According to r2SCAN+rVV10, an O atom (bonded to H and C, and to Ti of the surface; donating an H bond to F) of intact adsorbed iPrOH on fluorinated anatase TiO2(101), with 5.2 terminal F and 5.2 bridging F per nm² (adsorbed at a surface density of 0.86 × 10¹⁴ per cm²) has a d_O-H of 0.97 Å, a d_O-C of 1.48 Å, an O–Ti bond length to the surface of 2.15 Å, a hydrogen-bond distance from the donated H to the F acceptor of 1.84 Å and a vertical distance above the highest heavy atom of the adsorbate-free surface of 0.1 Å.

According to r2SCAN+rVV10, a surface O atom (bonded to H and 2 Al, and to Al of the adsorbate; 0.1 Å above the adsorbate-free surface's top heavy atom; one of 2 alike) beside the adsorbed product of the step O-H* + AlBr3 → O-AlBr2* + HBr on hydroxylated α-Al2O3(0001), with 15.3 bridging OH per nm² (coverage 0.73 per nm²) (remark: the product may have lower forms) has a d_O-H of 0.98 Å, a shortest O–Al bond length of 1.89 Å, a largest bonded O–Al distance of 2.21 Å and a r(O_surf–Al_ads) of 1.90 Å.

According to r2SCAN+rVV10, an O atom (in C2H7O2Si; bonded to H and Si; donating an H bond to O) of the adsorbed product of the step O-SiMe(OMe)2* + H2O → O-SiMe(OH)(OMe)* + MeOH (earlier: SiMe(OMe)3 binds at O-H and loses OMe as MeOH) on a-SiO2 (4.1 OH/nm²) (adsorbed at a surface density of 0.69 × 10¹⁴ per cm²) (remark: one small patch, and a learned potential made the glass; the surface is metastable, as it has a lower form; the product may have lower forms) has a d_O-H of 0.97 Å, a d_O-Si of 1.62 Å, a hydrogen-bond distance from the donated H to the O acceptor of 1.89 Å and a vertical distance above the highest heavy atom of the adsorbate-free surface of 1.1 Å.

At the r2SCAN+rVV10 level, a surface O atom (bonded to H and 2 La, and to Hf of the adsorbate; 0.1 Å above the adsorbate-free surface's top heavy atom) beside intact adsorbed HfCl4 on hydroxylated hexagonal La2O3(0001) with a surface OH concentration of 10.0 × 10¹⁴ cm⁻² (adsorbed at a surface density of 0.83 × 10¹⁴ per cm²) (remark: one of several forms of this termination; the surface is metastable, as it has a lower form; a bond of the surface opens) shows a d_O-H of 0.97 Å, a shortest O–La bond length of 2.53 Å, a largest bonded O–La distance of 2.68 Å and a r(O_surf–Hf_ads) of 2.15 Å.

According to r2SCAN+rVV10, an O atom (bonded to H and O) of intact adsorbed H2O2 on fluorinated monoclinic HfO2(-111) surface (18.3 F/nm²) (adsorbed at a surface density of 0.76 × 10¹⁴ per cm²) (remark: the surface is metastable, as it has a lower form; a bond of the surface opens) has a d_O-H of 0.97 Å, an O–O bond length of 1.45 Å and a vertical distance above the highest heavy atom of the adsorbate-free surface of 0.6 Å.

At the r2SCAN+rVV10 level, a surface O atom (bonded to H and Zr, and to Si of the adsorbate; 0.1 Å above the adsorbate-free surface's top heavy atom) beside intact adsorbed SiH2I2 on hydroxyl-covered monoclinic ZrO2(-111) with a bridging OH density of 4.5 × 10¹⁴ cm⁻² (adsorbed at a surface density of 0.75 × 10¹⁴ per cm²) (remark: at best metastable, as a reacted form is lower; a bond of the surface opens) shows a d_O-H of 0.97 Å, a d_O-Zr of 2.21 Å and a r(O_surf–Si_ads) of 1.78 Å.

At the r2SCAN+rVV10 level, a surface O atom (bonded to H and 2 Zn; 1.8 Å below the adsorbate-free surface's top heavy atom) beside reacted HCl (split into Cl (on Zn) and H (on O)) on fluorinated wurtzite ZnO(10-10) with 11.9 F per nm² (adsorbed at a surface density of 0.75 × 10¹⁴ per cm²) (remark: the surface is metastable, as it has a lower form; other products may be lower) shows a d_O-H of 0.97 Å, a shortest O–Zn bond length of 1.90 Å and a largest bonded O–Zn distance of 1.97 Å.

At the r2SCAN level, O on Se's site next to interstitial H in 2H-WSe2 in P63/mmc (2H polytype, at the measured lattice, charge +1, C3v symmetry) shows an O-H bond distance at the defect site of 0.972 Å and a total magnetic moment (spin contribution) of 0 μ_B.